Simulation summary

With harmonic transition-state theory on r2SCAN+rVV10//rev-vdW-DF2, we obtain for the reaction WOCl4* → WOCl3* + Cl* on Si-terminated tetragonal WSi2(112) precovered with 12.1 O per nm² (1.24 nm² cell) (remark: the same calculation in rev-vdW-DF2 missed its lab check on clean surfaces' barriers; the barrier may be far too high, as the path may not begin at the reactant's lowest pose; the surface itself rearranges; the layer rearranges into a higher form than its reference, and a lower one may exist; may include a further rebuilding of the surface; a lower path, on which other bonds change too, may exist) a common logarithm of the reaction probability per surface collision from the gas phase at 300 °C, layer blocking not included of -2.9.